Simulation summary

With rVV10, we obtain for C6Cl2N4S2 [#14] (2 GPa) a hole mass (harmonic mean over directions) of 2.956 m_e.